* MgYNiCu (F-43m, #216): r²SCAN electron-phonon resistivity at 300 K 21.4 μΩ cm
* Ba2CoZnO2Se2 (P3m1, #156): HSE (remark: not the ground state; without LO-TO splitting) highest Γ-point phonon frequency 618 cm^-1